Calculated properties

Task: estimate the r2SCAN+rVV10 result for Ag3IrCl8 [C222, #21].
Answer: net spin moment 0.00 μ_B/atom

Task: estimate the r2SCAN+U+rVV10 result for RbPbCrCl6 [P312, #149].
Answer: net spin moment 0.00 μ_B/atom